DFT results

Crystal  Symmetry  Theory  Mean distance from Nb to its nearest neighbour [Å]
Nb2O5  P21/m  r2SCAN+D3(BJ)  1.750